tetragonal InTi2W [P4/mmm], uniaxially strained by +1% along [110] | DFT-r2SCAN | theoretical bandgap: 0.0 eV
hexagonal RuZn3 [P63/mmc] | HSE03 | mean density of states in a window of roughly ±0.2 eV centred on E_F: 0.351 states/eV per atom